Calculated properties

At the r2SCAN+rVV10 level, polar o-HfO₂ co-doped with cation-site Sc (3.12%) and anion-site F (1.56%) (fully relaxed, one Hf₃₁ScO₆₃F SQS, lowest unconstrained polarization switching pathway found for 32 f.u.) (remark: not checked against measurements) shows a polarisation switching barrier of 59.1 meV per formula unit.

At the HSE06 on r2SCAN+rVV10 geometries level, wurtzite Ga₀.₇₅Sc₀.₂₅N doped with 4.17% La on the cation sites (stress-free, single Ga₃₄Sc₁₂La₂N₄₈ special quasirandom structure, collective polarization reversal through the hexagonal-BN-like intermediate) (remark: not checked against measurements) shows a polarisation switching barrier of 273.3 meV per formula unit.

At the DFT (r2SCAN) level, wurtzite GaN co-doped with Mg (25% of cation sites) and Ti (25% of cation sites) (fully relaxed, one Ga₂₄Mg₁₂Ti₁₂N₄₈ SQS, lowest unconstrained polarization switching pathway found for 48 f.u.) (remark: not checked against measurements) shows a polarisation switching barrier of 79.2 meV per formula unit.

At the DFT-LDA level, the polar Pca2₁ phase of HfO₂ with 3.12 cat.% Mg and compensating vacancies on 1.56% of O sites ((001) thin film, in-plane biaxial strain -2%, one Hf₃₁MgO₆₃ quasirandom supercell, homogeneous ferroelectric switching with the path passing through the tetragonal polymorph) (remark: not checked against measurements) shows a polarisation switching barrier of 60.7 meV per formula unit, an energy offset of the reversed-polarization state from the starting state, without dopant migration of 11.2 meV per formula unit and a P_s along c (ΔP/2) of 57.8 μC/cm².